DFT results

At the AM05 level, tetragonal Hf3O8Ti (space group I-42m) (remark: doubtful: it includes the strain energy of another functional's geometry) shows an energy relative to the composition-weighted average of HfO2 and TiO2 in their P42/nmc forms of -27.75 meV per atom.